Simulation summary

[DFT-r2SCAN] substitutional Cu on the Ti site at the Σ5 (310)/[001] STGB of rock-salt TiN, on the Ti site under the strongest compression, 1 solute/0.57 nm² (remark: not checked against measurements; the solute relaxes over 1 Å off that site): impurity segregation energy with respect to a substitutional lattice site in bulk TiN (negative if bound) = -0.11 eV